Compound & Space group & Method & Volume [Å3/atom] \\
\hline
monoclinic GaPd4Pt3 & C2/m & DFT-r2SCAN & 15 \\
monoclinic BNi3Zn2 & C2/m & DFT-r2SCAN & 10 \\
Tl2CaF8 & C2/m & DFT-r2SCAN & 15 \\
orthorhombic ordered BaMg0.5Zn1.5 & Cmcm & DFT-r2SCAN & 29 \\
Li4Th3Sn4 & Immm & DFT-r2SCAN & 24 \\
triclinic CrO5P & P-1 & r2SCAN+U & 12 \\
orthorhombic Rh5Sc2Si3 & Cmc2_1 & DFT-r2SCAN & 15 \\
rhombohedral InMg3Rh3 & R-3m & DFT-r2SCAN & 17 \\